DFT results

compound  space group  case  method  largest Cs–ligand distance in the first coordination shell [Å]
NiRh2Cs2S4  Cmme, orthorhombic  under biaxial strain of -0.8% in the (001) plane  DFT-HSE06  4.130